At the optB88-vdW//rev-vdW-DF2 level, an adlayer of ZrCp on Al-terminated D023-ZrAl3(110) (lateral cell area: 2.45 nm²) (remark: not checked against measurements; a forced packing, past saturation) shows a ΔEf per adsorbate at 4.9 nm^-2 vs. Zr(s), CH4(g), H2(g), mean of 4.53 eV.